{"formula": "OH-terminated a-WO3 (4.1 OH/nm²) as a model for tungsten native oxide", "case": "reaction pyridine → C5H5N(H)* (in which the surface's O-H bond parts, with what it took from the surface in brackets), 1.46 nm² cell, gas at 10 Pa", "xc": "transition-state theory on HSE06-D3(BJ)//r²SCAN+rVV10", "remark": "r2SCAN+rVV10 missed its lab check on sticking probabilities; no saddle was found; one patch of a glass that a learned potential made", "log10 of the gross forward rate per site in s⁻¹ at 250 °C, not corrected for the reverse reaction": 4.4}
{"formula": "0.50 ML O/Mo(110) in the (2×1) phase (3-fold hollow sites)", "case": "reaction Mo(CO)6 → Mo(CO)5* + CO*, 1.12 nm² cell, gas at 10 Pa", "xc": "transition-state theory on optB88-vdW//r²SCAN+rVV10", "remark": "r2SCAN+rVV10 missed its lab check on sticking probabilities; no saddle was found", "log10 of the gross forward rate per site in s⁻¹ at 250 °C, not corrected for the reverse reaction": 4.0}
{"formula": "0.50 ML O/W(110) in the (2×1) phase (3-fold hollow sites)", "case": "reaction HfCl4 → HfCl3* + Cl*, 1.13 nm² cell, gas at 10 Pa", "xc": "transition-state theory on r²SCAN+rVV10", "remark": "this method missed its lab check on sticking probabilities; no saddle was found", "log10 of the gross forward rate per site in s⁻¹ at 250 °C, not corrected for the reverse reaction": 4.1}
{"formula": "clean TiN (100) facet", "case": "reaction OctPO3H2 → C8H18O3P* + H* (by O-H scission, with the H going to the surface's N; OctPO3H2 = octylphosphonic acid), 1.78 nm² cell, gas at 10 Pa", "xc": "transition-state theory on optB88-vdW//r²SCAN+rVV10", "remark": "r2SCAN+rVV10 missed its lab check on sticking probabilities; crowded by its periodic images; no saddle was found; the adsorbed molecule has all but reacted", "log10 of the gross forward rate per site in s⁻¹ at 250 °C, not corrected for the reverse reaction": 4.2}
{"formula": "amorphous Al2O3 with 7.2 OH per nm²", "case": "reaction PCl3 → PCl2(HO)* + Cl* (in which its P-Cl bond parts, with what it took from the surface in brackets), 1.11 nm² cell, gas at 10 Pa", "xc": "transition-state theory on rev-vdW-DF2//r²SCAN+rVV10", "remark": "this method missed its lab check on sticking probabilities; includes a surface proton's move; no saddle was found; one patch of a glass that a learned potential made; the slab has a lower form", "log10 of the gross forward rate per site in s⁻¹ at 250 °C, not corrected for the reverse reaction": 4.3}
{"formula": "OH-terminated disordered RuO2 layer on Ru(0001) at 3.8 OH/nm², modelling native ruthenium oxide", "case": "reaction [C2H3O2]* + MoCl5 → Cl* + [C2H3O2]MoCl4* at a full inhibitor layer of acetic acid (bound by AcOH + OH* → C2H3O2* + H2O; 3.8 per nm²), less one molecule per cell,, 1.57 nm² cell, gas at 10 Pa", "xc": "transition-state theory on r²SCAN+rVV10", "remark": "not checked against measurements; one patch of a glass that a learned potential made; the reference layer relaxed to a lower form; with estimated vibrations", "log10 of the gross forward rate per site in s⁻¹ at 400 °C, not corrected for the reverse reaction": 4.1}
{"formula": "bare C54-TiSi2(001)", "case": "reaction MoO2Cl2 → MoOCl2* + O* at a full inhibitor layer of butanal (bound by butanal → C4H7O* + H*; 3.8 per nm²), 1.57 nm² cell, gas at 10 Pa", "xc": "transition-state theory on rev-vdW-DF2//r²SCAN+rVV10", "remark": "not checked against measurements; other bonds change too; the inhibitors move aside, over an unknown barrier; the slab has a lower form; with estimated vibrations", "log10 of the gross forward rate per site in s⁻¹ at 400 °C, not corrected for the reverse reaction": 4.2}
{"formula": "clean Ru(10-10)", "case": "reaction MoO2Cl2 → MoO2Cl* + Cl*, 0.92 nm² cell, gas at 10 Pa", "xc": "transition-state theory on r²SCAN+rVV10", "remark": "this method missed its lab check on sticking probabilities; no saddle was found; r2SCAN+rVV10's magnetism here may be an artefact; the path is probably at a poor site", "log10 of the gross forward rate per site in s⁻¹ at 250 °C, not corrected for the reverse reaction": 4.2}
{"formula": "amorphous MoO3 with 4.1 OH per nm² (a model of molybdenum's native oxide)", "case": "reaction [C2H3O2]* + Hf(NMe2)4 → NMe2* + [C2H3O2]Hf(NMe2)3* (Hf(NMe2)4 = tetrakis(dimethylamido)hafnium) at a full inhibitor layer of acetic acid (bound by AcOH + OH* → C2H3O2* + H2O; 4.1 per nm²), 1.46 nm² cell, gas at 10 Pa", "xc": "transition-state theory on r²SCAN+rVV10", "remark": "not checked against measurements; a lower path may exist; a structure isn't fully relaxed; from a constrained structure, not a true saddle; includes a rearrangement of the surface; one patch of a glass that a learned potential made; the reference layer relaxed to a lower form; with estimated vibrations", "log10 of the gross forward rate per site in s⁻¹ at 250 °C, not corrected for the reverse reaction": 4.1}
{"formula": "clean p(2×2)-reconstructed Si0.5Ge0.5(100) surface with asymmetric dimers", "case": "reaction SiH3Cl → SiH3* + Cl*, 1.22 nm² cell, gas at 10 Pa", "xc": "transition-state theory on r²SCAN+rVV10", "remark": "this method missed its lab check on sticking probabilities; a lower path may exist; no saddle was found; one random arrangement of the alloy", "log10 of the gross forward rate per site in s⁻¹ at 250 °C, not corrected for the reverse reaction": 4.5}
{"formula": "amorphous SiO2 with 4.1×10¹⁴ OH/cm²", "case": "reaction O-H* + Mo(C6H6)2 → O-Mo(C6H6)(C6H6·H)* at a full inhibitor layer of (dimethylamino)trimethylsilane (bound by SiMe3(NMe2) + H* → SiC3H9* + C2H7N; 2.8 per nm²), less one molecule per cell,, 1.45 nm² cell, gas at 10 Pa", "xc": "transition-state theory on r²SCAN+rVV10", "remark": "not checked against measurements; a structure isn't fully relaxed; one patch of a glass that a learned potential made; the slab has a lower form; with estimated vibrations", "log10 of the gross forward rate per site in s⁻¹ at 250 °C, not corrected for the reverse reaction": -14.4}
{"formula": "bare amorphous HfO2 surface", "case": "reaction BuSH → SBu* + H* (by S-H scission; BuSH = butanethiol), 1.19 nm² cell, gas at 10 Pa", "xc": "transition-state theory on HSE06-D3(BJ)//r²SCAN+rVV10", "remark": "r2SCAN+rVV10 missed its lab check on sticking probabilities; no saddle was found; one patch of a glass that a learned potential made", "log10 of the gross forward rate per site in s⁻¹ at 250 °C, not corrected for the reverse reaction": 4.4}
{"formula": "clean Co(0001)", "case": "reaction [C2H3O2]* + MoO2Cl2 → Cl* + [C2H3O2]MoO2Cl* at a full inhibitor layer of acetic acid (bound by AcOH → C2H3O2* + ½ H2; 6.8 per nm²), 1.47 nm² cell, gas at 10 Pa", "xc": "transition-state theory on rev-vdW-DF2//r²SCAN+rVV10", "remark": "not checked against measurements; no saddle was found; the adsorbed precursor is ionized, so this holds only at about one per cell; the products lie above the transition state; with estimated vibrations", "log10 of the gross forward rate per site in s⁻¹ at 400 °C, not corrected for the reverse reaction": 0.2}